Calculated properties

Crystal	Space group	Functional	Permittivity at 633 nm (ε1)	Permittivity at 633 nm (ε2)
Ag1 In5 La6	Cmmm	DFT-r2SCAN	-1.6	19